First-principles data

DFT-r2SCAN run on Ti₅Ga₂ [C2/m] finished: mean bond length between the Ga site and its 12 nearest neighbours = 2.854 angstrom
DFT-r2SCAN run on Ti₂Rh₂ZnGa [C2/m] finished: mean bond length between the Ga site and its 12 nearest neighbours = 2.763 angstrom
DFT-r2SCAN run on MnAu₃Ga [P2₁/m] finished: mean bond length between the Ga site and its 12 nearest neighbours = 2.878 angstrom